DFT results

## ScRhIr2B2 (Cmmm)
r²SCAN results
magnetic moment: 0.0 μB per atom

## Sr2YSe3 (P-3m1)
r²SCAN+rVV10 results
wavelength (dip in reflectance): 590 nm
reflectance (dip in reflectance): 4 %

## WMoC2 (Pmm2)
r²SCAN results
plasma frequency: 3.69 eV
rms Fermi velocity: 5.71 ×10⁵ m/s
resistivity times mean free path: 21.3 ×10⁻¹⁶ Ω m²
lowest plasma frequency: 3.45 eV
highest plasma frequency: 3.82 eV
resistivity times mean free path along best axis: 19.7 ×10⁻¹⁶ Ω m²

## NaP (sodium monophosphide) (P212121)
r²SCAN results
mean Bader basin volume (Na): 10.0 Å³
mean Bader basin volume (P): 32.5 Å³

## Zr6InC (R-3)
r²SCAN results
nearest neighbours (Zr–C): 2.27 Å
nearest neighbours (Zr–In): 3.19 Å

## Na2NbPN4 (I-4)
r²SCAN results
energy above hull: 37 meV/atom
cohesive energy: 4.75 eV/atom
density: 3.47 g/cm³

## Chevrel-phase ThMo6S8
HSE06 results
theoretical least direct gap: 1.58 eV
theoretical band gap with spin-orbit coupling: 1.39 eV
theoretical least direct gap with spin-orbit coupling: 1.57 eV

## CsYGeSe3 (P21/m)
r²SCAN+SOC results
valence spin splitting: 0.00 meV
valence spin splitting coefficient α: 0.00 eV Å
conduction spin splitting: 0.00 meV
conduction spin splitting coefficient α: 0.00 eV Å